Calculated properties

Crystal & Space group & Case & Functional & Remark & Result \\
\hline
amorphous In-Ga oxide (In:Ga = 1:1) & - & O atom (bonded to 3 Ga; 3.30 Å from the defect) at an O vacancy (charge +2; the missing O was bonded to 3 Ga; nearest metals Ga at 2.0 Å, Ga at 2.2 Å, Ga at 2.3 Å, Ga at 3.2 Å and In at 3.5 Å) & r2SCAN & not checked against measurements; a learned potential made the glass; without the cell's charged background, about 0.2 eV higher per unit of positive charge; with the core hole its sign may differ & initial-state O 1s binding-energy shift (relative to its element's mean in the defect-free film) 0.38 eV; initial-state O 1s binding-energy shift (relative to the same atom without the defect) -0.11 eV \\
O vacancy with added H near the amorphous Al2O3/amorphous SiO2 interface & - & 2.6 Å into the amorphous Al2O3 from interface 1 & HSE06 & one site in one model; a metastable level; includes a wider rearrangement of the stack; an unsure charge correction; this method missed its lab check & transition level above valence band of amorphous Al2O3 (0/-1) 4.20 eV \\
aqueous [WF4(OH)2]²⁻ & - & octahedral, triplet & ωB97M-V/SMD//B3LYP-D4 with no outer waters & - & lowest Wiberg bond order from W to F 0.46; highest Wiberg bond order from W to F 0.49; Wiberg bond order from W to hydroxide 0.72 \\
alpha-quartz germanium oxide & - & point defect Be_{Ge} & r2SCAN with HSE06 band edges + a polaron self-interaction correction & such peaks were too low in GaN & emission peak if radiative (electron capture at charge -1) 0.78 eV \\
β-silicon nitride & - & Ge_{Si}–P_{Si} pair, net spin 1 μB at charge 0 and 0 μB at charge -1, in a metastable form at charge -1 & HSE06 & one charge is never the lowest (negative U); such values missed their lab check & relaxation energy (charge 0, from the geometry of charge -1) 1.71 eV; Huang Rhys factor (charge 0, from the geometry of charge -1) 42; effective phonon energy (charge 0, along the 0/-1 configuration coordinate) 37 meV; relaxation energy (charge -1, from the geometry of charge 0) 1.32 eV; Huang Rhys factor (charge -1, from the geometry of charge 0) 31; effective phonon energy (charge -1, along the 0/-1 configuration coordinate) 37 meV \\
diamond cubic Si & Fd-3m & Al on Si's site next to Se on Si's site, charge 0, spin 1/2, about C3v symmetry, nucleus: Si with 4 Si at 2.36 Å, 4.5 Å from the atom with the most spin, mean of 3 alike & PBEsol on HSE06 geometries & probably depends on the cell's size; the isotropic part lacks core polarization & isotropic ²⁹Si hyperfine coupling a -12.1 MHz; axial ²⁹Si hyperfine coupling b (A∥ = a + 2b) 0.04 MHz \\
gas-phase reaction PtI → Pt + I & - & - & a collision-limit estimate on CCSD(T)//PBE0-D3(BJ) & not checked against measurements; spin-orbit coupling is treated only roughly; a ground state's spin is unsure; the program warned about an electronic state & log10 of an upper bound on the high-pressure rate constant in s⁻¹ (200 °C) -10.8; log10 of an upper bound on the high-pressure rate constant in s⁻¹ (300 °C) -6.3; log10 of an upper bound on the high-pressure rate constant in s⁻¹ (400 °C) -3.2 \\
zinc blende GaN with Sr on 25% of the cation sites and Ge on 25% of the cation sites & - & stress-free, one quasi-random Ga24Sr12Ge12N48 cell & HSE06 on r2SCAN+rVV10 geometries & not checked against measurements & highest filled level relative to the wurtzite phase's (aligned at the anions) 0.09 eV; lowest empty level relative to the wurtzite phase's (aligned at the anions) -0.10 eV \\